DFT results

| Formula | Space group | Functional | Magnetic moment per atom [Bohr magnetons per atom] |
|---|---|---|---|
| Lu5Li4Po8Te2 | P-3m1 | r2SCAN+rVV10 | 0.00 |
| Be3HCO3(OH) | P1 | r²SCAN | 0.00 |